According to r2SCAN+rVV10, Hf₀.₅Zr₀.₅O₂:Si (Pca2₁, Si on 6.25% of cation sites) ((001) film at -3% biaxial strain, one quasi-random Hf15Zr15Si2O64 cell) (remark: not checked against measurements) has an εr^S (static, mean) of 21.5, an out-of-plane static dielectric constant at fixed strain of 24.5, a mean electronic dielectric constant of 4.84, an εa at fixed strain (static, long axis) of 18.8, a constant-strain static dielectric constant, b-axis component of 21.2 and a κ along the polar axis c (static, fixed strain) of 24.5.

At the r2SCAN level, HfO₂ in the tetragonal P42/nmc structure with Be replacing 3.12% of the cations, charge-balanced by vacancies on 1.56% of the O sites (clamped to the polar phase's (001) plane at 0% biaxial strain, in its own lowest orientation, one quasi-random Hf31BeO63 cell) (remark: the same calculation in r2SCAN+rVV10 missed its lab check; the tetragonal cell is distorted, and is tetragonal only on average) shows an εr^S (static, mean) of 33.3, a static permittivity normal to the film at fixed strain, with its fourfold axis in the film's plane of 37.1, a minimum principal value of the static relative permittivity tensor at fixed strain of 19.5, an ε2^S (static, ε1^S ≤ ε2^S ≤ ε3^S, principal values) of 37.1 and a maximum principal value of the clamped static dielectric tensor (constant strain) of 43.3.

According to r2SCAN, ZrO₂:Gd,Nb (12.5 and 12.5 cat%, respectively) in the monoclinic P21/c phase (stress-free, one quasi-random Zr24Gd4Nb4O64 cell) has an εr^S (static, mean) of 22.1, a minimum principal value of the static relative permittivity tensor at fixed strain of 17.5, an ε2^S (static, ε1^S ≤ ε2^S ≤ ε3^S, principal values) of 23.2 and a maximum principal value of the clamped static dielectric tensor (constant strain) of 25.5.

According to r2SCAN+rVV10, the noncentrosymmetric orthorhombic Pca2₁ polymorph of Hf₀.₅Zr₀.₅O₂ ((011) film at +3% biaxial strain, one quasi-random Hf16Zr16O64 cell) (remark: not checked against measurements) has an εr^S (static, mean) of 27.0, an out-of-plane static dielectric constant at fixed strain of 27.1, a mean electronic dielectric constant of 4.87, an εa at fixed strain (static, long axis) of 21.9, a constant-strain static dielectric constant, b-axis component of 28.8 and a κ along the polar axis c (static, fixed strain) of 30.2.

At the r2SCAN level, monoclinic (P21/c) HfO2 with In on 6.25% of the cation sites and compensating vacancies on 1.56% of the O sites (clamped to the polar phase's (001) plane at +2% biaxial strain, in its own lowest orientation, one quasi-random Hf30In2O63 cell) (remark: not checked against measurements) shows an εr^S (static, mean) of 17.4, a clamped static ε⊥ with the long axis and the twofold axis in-plane of 19.6, a mean electronic dielectric constant of 4.50, a minimum principal value of the static relative permittivity tensor at fixed strain of 14.6, an ε2^S (static, ε1^S ≤ ε2^S ≤ ε3^S, principal values) of 17.9 and a maximum principal value of the clamped static dielectric tensor (constant strain) of 19.7.

According to PBEsol, a rutile cell of 8 TiO₂ formula units with 4 Ti replaced with Ga and 2 O atoms removed (lowest arrangement found, stress-free, space group P1, the ideal rutile cell's axes a ≤ b, single domain at 0 K and fixed strain) (remark: the same calculation in r2SCAN+rVV10 missed its lab check; the rutile cell is probably only metastable; undoped rutile TiO2 comes out much too soft) has an average total (electronic + ionic) dielectric constant of 29.1, a static dielectric constant ε0 in the a direction of 32.1, a static dielectric tensor component εbb of 31.6 and a static dielectric constant along c of 23.5.

According to r2SCAN, ZrO₂:Ti (Pca2₁, Ti on 12.5% of cation sites) ((111) film at 0% biaxial strain, one quasi-random Zr28Ti4O64 cell) (remark: not checked against measurements) has an εr^S (static, mean) of 32.9, an out-of-plane static dielectric constant at fixed strain of 33.2, a mean electronic dielectric constant of 5.22, an εa at fixed strain (static, long axis) of 24.4, a constant-strain static dielectric constant, b-axis component of 35.7 and a κ along the polar axis c (static, fixed strain) of 38.6.

At the r2SCAN+rVV10 level, Ca-doped polar orthorhombic ZrO₂ (Pca2₁) with Ca on 3.12% of cation sites and charge-compensating vacancies on 1.56% of O sites ((111) film at +3% biaxial strain, one quasi-random Zr31CaO63 cell) (remark: not checked against measurements) shows an εr^S (static, mean) of 32.0, an out-of-plane static dielectric constant at fixed strain of 32.5, a mean electronic dielectric constant of 4.96, an εa at fixed strain (static, long axis) of 22.6, a constant-strain static dielectric constant, b-axis component of 33.0 and a κ along the polar axis c (static, fixed strain) of 40.2.

According to HSE06, Dy-doped polar orthorhombic ZrO₂ (Pca2₁) with Dy on 6.25% of cation sites and charge-compensating vacancies on 1.56% of O sites (stress-free, one quasi-random Zr30Dy2O63 cell) has an εr^S (static, mean) of 25.1, an εa at fixed strain (static, long axis) of 21.0, a constant-strain static dielectric constant, b-axis component of 26.4 and a κ along the polar axis c (static, fixed strain) of 28.0.

According to r2SCAN+rVV10 with PBEsol's Born charges and ε∞, anatase TiO₂ co-doped with 1 Ga substituting for Ti and 1 interstitial Li per 16 formula units (lowest arrangement found, stress-free, space group C2, the ideal anatase cell's axes a ≤ b, single domain at 0 K and fixed strain) (remark: this method missed its lab check) has an average total (electronic + ionic) dielectric constant of 48.6, a static dielectric constant ε0 in the a direction of 58.8, a static dielectric tensor component εbb of 58.8 and a static dielectric constant along c of 28.0.

According to PBEsol, P42/nmc ZrO₂ containing 3.12 cation% Ge and non-compensating O vacancies on 3.12% of the O sublattice (stress-free, one quasi-random Zr31GeO62 cell) (remark: the same calculation in r2SCAN+rVV10 missed its lab check) has an εr^S (static, mean) of 48.2, a minimum principal value of the static relative permittivity tensor at fixed strain of 21.7, an ε2^S (static, ε1^S ≤ ε2^S ≤ ε3^S, principal values) of 58.9 and a maximum principal value of the clamped static dielectric tensor (constant strain) of 63.9.

At the r2SCAN level, N-doped tetragonal (P42/nmc) Hf₀.₅Zr₀.₅O₂ with N on 3.12% of anion sites and charge-compensating O vacancies on 1.56% of O sites (stress-free, one quasi-random Hf16Zr16O61N2 cell) (remark: the same calculation in r2SCAN+rVV10 missed its lab check) shows an εr^S (static, mean) of 65.9, a minimum principal value of the static relative permittivity tensor at fixed strain of 19.8, an ε2^S (static, ε1^S ≤ ε2^S ≤ ε3^S, principal values) of 57.0 and a maximum principal value of the clamped static dielectric tensor (constant strain) of 121.0.

According to r2SCAN, Ce-doped tetragonal ZrO₂ (P42/nmc) with 18.8% of the cation sites substituted (stress-free, one quasi-random Zr26Ce6O64 cell) (remark: the same calculation in r2SCAN+rVV10 missed its lab check) has an εr^S (static, mean) of 51.7, a minimum principal value of the static relative permittivity tensor at fixed strain of 22.2, an ε2^S (static, ε1^S ≤ ε2^S ≤ ε3^S, principal values) of 64.1 and a maximum principal value of the clamped static dielectric tensor (constant strain) of 68.8.

At the r2SCAN+rVV10 level, monoclinic (P21/c) HfO2 with La on 6.25% of the cation sites and Ta on 6.25% of the cation sites (stress-free, one quasi-random Hf28La2Ta2O64 cell) shows an εr^S (static, mean) of 18.9, a minimum principal value of the static relative permittivity tensor at fixed strain of 15.3, an ε2^S (static, ε1^S ≤ ε2^S ≤ ε3^S, principal values) of 19.9 and a maximum principal value of the clamped static dielectric tensor (constant strain) of 21.5.

At the LDA level, cation-anion co-doped m-ZrO₂ (P21/c), Ga on 12.5% of cation sites, F on 6.25% of anion sites (stress-free, one quasi-random Zr28Ga4O60F4 cell) shows an εr^S (static, mean) of 18.7, a minimum principal value of the static relative permittivity tensor at fixed strain of 16.6, an ε2^S (static, ε1^S ≤ ε2^S ≤ ε3^S, principal values) of 19.3 and a maximum principal value of the clamped static dielectric tensor (constant strain) of 20.1.

According to r2SCAN+rVV10, polar o-phase (Pca21) Hf₀.₅Zr₀.₅O₂ containing uncompensated O vacancies at a site concentration of 1.56% ((001) film at 0% biaxial strain, one quasi-random Hf16Zr16O63 cell) (remark: not checked against measurements) has an εr^S (static, mean) of 22.9, an out-of-plane static dielectric constant at fixed strain of 23.8, a mean electronic dielectric constant of 5.09, an εa at fixed strain (static, long axis) of 20.2, a constant-strain static dielectric constant, b-axis component of 24.7 and a κ along the polar axis c (static, fixed strain) of 23.8.

At the PBEsol level, SrSnO₃ (perovskite) ((110) film at -2% biaxial strain, space group Pnma, pseudocubic axes a ≤ b, single domain at 0 K and fixed strain) (remark: not checked against measurements) shows an average total (electronic + ionic) dielectric constant of 15.1, an out-of-plane ε(0) of 16.4, a static dielectric constant ε0 in the a direction of 15.4, a static dielectric tensor component εbb of 15.4 and a static dielectric constant along c of 14.7.

At the r2SCAN+rVV10 level, tetragonal (P42/nmc) Hf0.5Zr0.5O2 with Yb on 18.8% of the cation sites and compensating vacancies on 4.69% of the O sites (stress-free, one quasi-random Hf13Zr13Yb6O61 cell) (remark: this method missed its lab check; nearer to cubic than to tetragonal) shows an εr^S (static, mean) of 31.3, a minimum principal value of the static relative permittivity tensor at fixed strain of 27.0, an ε2^S (static, ε1^S ≤ ε2^S ≤ ε3^S, principal values) of 29.6 and a maximum principal value of the clamped static dielectric tensor (constant strain) of 37.2.

According to HSE06, ZrO₂:La,Mo (6.25 and 3.12 cat%, respectively) in the monoclinic P21/c phase (stress-free, one quasi-random Zr29La2MoO64 cell) has an εr^S (static, mean) of 21.7, a minimum principal value of the static relative permittivity tensor at fixed strain of 17.8, an ε2^S (static, ε1^S ≤ ε2^S ≤ ε3^S, principal values) of 22.4 and a maximum principal value of the clamped static dielectric tensor (constant strain) of 24.9.

According to r2SCAN, the noncentrosymmetric orthorhombic Pca2₁ polymorph of ZrO₂ ((001) film at 0% biaxial strain) (remark: not checked against measurements) has an εr^S (static, mean) of 25.8, an out-of-plane static dielectric constant at fixed strain of 27.6, a mean electronic dielectric constant of 5.04, an εa at fixed strain (static, long axis) of 21.9, a constant-strain static dielectric constant, b-axis component of 28.1 and a κ along the polar axis c (static, fixed strain) of 27.6.

According to r2SCAN, tetragonal (P42/nmc) ZrO2 with Ce on 9.38% of the cation sites (stress-free, one quasi-random Zr29Ce3O64 cell) (remark: the same calculation in r2SCAN+rVV10 missed its lab check) has an εr^S (static, mean) of 52.6, a minimum principal value of the static relative permittivity tensor at fixed strain of 20.2, an ε2^S (static, ε1^S ≤ ε2^S ≤ ε3^S, principal values) of 66.5 and a maximum principal value of the clamped static dielectric tensor (constant strain) of 71.0.

According to LDA, CaHfO₃ (perovskite) ((110) film at +2% biaxial strain, space group Pnma, pseudocubic axes a ≤ b, single domain at 0 K and fixed strain) (remark: not checked against measurements) has an average total (electronic + ionic) dielectric constant of 35.2, an out-of-plane ε(0) of 25.0, a static dielectric constant ε0 in the a direction of 24.3, a static dielectric tensor component εbb of 24.3 and a static dielectric constant along c of 57.2.

At the HSE06 level, Ti-doped monoclinic ZrO₂ (P21/c) with 25% of cation sites substituted (stress-free, one quasi-random Zr24Ti8O64 cell) shows an εr^S (static, mean) of 23.2, a minimum principal value of the static relative permittivity tensor at fixed strain of 18.2, an ε2^S (static, ε1^S ≤ ε2^S ≤ ε3^S, principal values) of 23.0 and a maximum principal value of the clamped static dielectric tensor (constant strain) of 28.3.

According to PBEsol, ZrO₂, tetragonal, S.G. P42/nmc, cation sites 12.5% Sc and 12.5% Ta (stress-free, one quasi-random Zr24Sc4Ta4O64 cell) (remark: the same calculation in r2SCAN+rVV10 missed its lab check) has an εr^S (static, mean) of 56.7, a minimum principal value of the static relative permittivity tensor at fixed strain of 21.9, an ε2^S (static, ε1^S ≤ ε2^S ≤ ε3^S, principal values) of 58.9 and a maximum principal value of the clamped static dielectric tensor (constant strain) of 89.3.

According to LDA, rutile-type TiO₂ with 2 substitutional Al on the Ti sublattice and 1 vacancy on the O sublattice per 8-formula-unit cell (lowest arrangement found, (110) film at 0% biaxial strain, space group Cm, the ideal rutile cell's axes a ≤ b, single domain at 0 K and fixed strain) (remark: the same calculation in r2SCAN+rVV10 missed its lab check; undoped rutile TiO2 comes out much too soft) has an average total (electronic + ionic) dielectric constant of 43.2, an out-of-plane ε(0) of 34.8, a static dielectric constant ε0 in the a direction of 31.3, a static dielectric tensor component εbb of 31.3 and a static dielectric constant along c of 67.0.

At the PBEsol level, HfO₂:Si (Pca2₁, Si on 6.25% of cation sites) ((111) film at +2% biaxial strain, one quasi-random Hf30Si2O64 cell) (remark: not checked against measurements; the polar phase is strongly distorted) shows an εr^S (static, mean) of 28.7, an out-of-plane static dielectric constant at fixed strain of 27.1, a mean electronic dielectric constant of 5.01, an εa at fixed strain (static, long axis) of 20.1, a constant-strain static dielectric constant, b-axis component of 32.0 and a κ along the polar axis c (static, fixed strain) of 33.9.

According to LDA, Cr-doped polar orthorhombic HfO₂ (Pca2₁) with Cr on 18.8% of cation sites and charge-compensating vacancies on 4.69% of O sites (stress-free, one quasi-random Hf26Cr6O61 cell) has an εr^S (static, mean) of 21.5, an εa at fixed strain (static, long axis) of 19.7, a constant-strain static dielectric constant, b-axis component of 22.6 and a κ along the polar axis c (static, fixed strain) of 22.1.

At the r2SCAN+rVV10 level, polar orthorhombic (Pca21) ZrO2 with N on 1.56% of the anion sites and F on 1.56% of the anion sites (stress-free, Zr32O62NF cell) shows an εr^S (static, mean) of 24.7, an εa at fixed strain (static, long axis) of 21.3, a constant-strain static dielectric constant, b-axis component of 26.3 and a κ along the polar axis c (static, fixed strain) of 26.6.

According to PBEsol, monoclinic P21/c ZrO₂ with 6.25% cation-site Sc doping and 1.56% of O sites vacant for charge compensation (clamped to the polar phase's (111) plane at +2% biaxial strain, in its own lowest orientation, one quasi-random Zr30Sc2O63 cell) (remark: not checked against measurements) has an εr^S (static, mean) of 21.8, a strain-clamped static relative permittivity normal to the film, long axis at about 55° and twofold axis at about 55° to the normal, which lies in the obtuse angle of 22.4, a mean electronic dielectric constant of 5.42, a minimum principal value of the static relative permittivity tensor at fixed strain of 18.5, an ε2^S (static, ε1^S ≤ ε2^S ≤ ε3^S, principal values) of 23.1 and a maximum principal value of the clamped static dielectric tensor (constant strain) of 23.7.

According to LDA, Y-doped polar orthorhombic HfO₂ (Pca2₁) with Y on 6.25% of cation sites and charge-compensating vacancies on 1.56% of O sites ((111) film at 0% biaxial strain, one quasi-random Hf30Y2O63 cell) (remark: not checked against measurements) has an εr^S (static, mean) of 21.2, an out-of-plane static dielectric constant at fixed strain of 21.0, a mean electronic dielectric constant of 5.09, an εa at fixed strain (static, long axis) of 18.9, a constant-strain static dielectric constant, b-axis component of 23.0 and a κ along the polar axis c (static, fixed strain) of 21.8.

According to PBEsol, monoclinic P21/c Hf₀.₅Zr₀.₅O₂ with 18.8% cation-site Sc doping and 4.69% of O sites vacant for charge compensation (stress-free, one quasi-random Hf13Zr13Sc6O61 cell) has an εr^S (static, mean) of 18.5, a minimum principal value of the static relative permittivity tensor at fixed strain of 16.3, an ε2^S (static, ε1^S ≤ ε2^S ≤ ε3^S, principal values) of 19.0 and a maximum principal value of the clamped static dielectric tensor (constant strain) of 20.2.

According to r2SCAN+rVV10, ZrO₂ in the tetragonal P42/nmc structure with Ba replacing 3.12% of the cations, charge-balanced by vacancies on 1.56% of the O sites (clamped to the polar phase's (001) plane at -1% biaxial strain, in its own lowest orientation, one quasi-random Zr31BaO63 cell) (remark: this method missed its lab check; linear only in small fields) has an εr^S (static, mean) of 47.5, a static permittivity normal to the film at fixed strain, with its fourfold axis in the film's plane of 61.3, a minimum principal value of the static relative permittivity tensor at fixed strain of 20.6, an ε2^S (static, ε1^S ≤ ε2^S ≤ ε3^S, principal values) of 52.7 and a maximum principal value of the clamped static dielectric tensor (constant strain) of 69.1.